We ran rev-vdW-DF2 on the reaction CoCl2* → CoCl* + Cl* on Al/Co-terminated CoAl(110) precovered with 14.3 Al per nm² (0.91 nm² cell) (remark: this method missed its lab check on clean surfaces' barriers; the clean surface's value is doubtful) and found that its transition-state energy relative to that on the clean surface, both referenced to the gas phase is -1.33 eV.
We ran RPBE//rev-vdW-DF2 on the reaction Ru(CH2CHCHCH2)(PhEt)* → Ru(CH2CHCHCH)(PhEt)* + H* on Ru(0001) precovered with 7.5 NH per nm² (1.59 nm² cell, PhEt: ethylbenzene) (remark: the layer has a lower arrangement that the search missed; the barrier may be far too high, as the path may not begin at the reactant's lowest pose) and found that its transition-state energy relative to that on the clean surface, both referenced to the gas phase is 3.11 eV.
We ran r2SCAN+rVV10//rev-vdW-DF2 on the reaction AlH(CH3)2* → Al(CH3)2* + H* on Al/Ir-terminated IrAl(110) precovered with 2.9 CH2CHCH2 per nm² (1.02 nm² cell) (remark: the same calculation in rev-vdW-DF2 missed its lab check on clean surfaces' barriers; an earlier saddle may be higher; the clean surface's value is doubtful) and found that its transition-state energy relative to that on the clean surface, both referenced to the gas phase is 0.86 eV.
We ran rev-vdW-DF2 on the reaction Ir(MeCp)(chd)* → Ir(cyclo[CH2CHCHCHCHCH])(MeCp)* + H* on Ir(211) precovered with 7.7 O per nm² (1.82 nm² cell, chd: 1,3-cyclohexadiene) (remark: this method missed its lab check on clean surfaces' barriers; the barrier may be far too high, as the path may not begin at the reactant's lowest pose; it binds differently on the clean surface; the clean surface's value is doubtful) and found that its transition-state energy relative to that on the clean surface, both referenced to the gas phase is 2.76 eV.